Computed values

beta-gallium sesquioxide (space group C2/m, no. 12), rhenium incorporated on the gallium sublattice, S = 3/2 center of charge +1 and roughly Cs symmetry, on the Ga site coordinated by 6 O at 2.00 Å on average / DD-PBE0 on HSE06 geometries / spin population summed over all Ga atoms: 0.07 electrons / spin population summed over all O atoms: 0.61 electrons / spin population summed over all Re atoms: 2.32 electrons